crystal  system  method  remark  activation energy E$_a$ (reference: reactants adsorbed separately) [eV]
the reaction Al(N(CH3)2)3* + NiCl2* → Al(N(CH3)2)3Cl* + NiCl* on Al-terminated NiAl(100)  -  r2SCAN+rVV10//rev-vdW-DF2  the same calculation in rev-vdW-DF2 missed its lab check; close to its periodic image, so may depend on the cell's size  0.98
NH$_3$* + O* -> NH$_2$* + OH* on Si/Ti-terminated C54 TiSi$_2$ (131) (lattice parameters a < b < c)  -  r2SCAN+rVV10//rev-vdW-DF2  the same calculation in rev-vdW-DF2 missed its lab check  1.37
the reaction Rh(CH2CHCH2)(CO)2* + H* → Rh(CO)2* + CH3CHCH2* on Rh(111) precovered with 9.9 H per nm²  1.01 nm² cell  r2SCAN+rVV10//rev-vdW-DF2  the same calculation in rev-vdW-DF2 missed its lab check on clean surfaces' barriers; the saddle has no imaginary mode on a rigid slab; the barrier may be too low, as DFT didn't follow the whole path; DFT didn't follow the whole path; the saddle is mainly another motion than the bond's breaking; the slab's lower magnetic state isn't used  1.64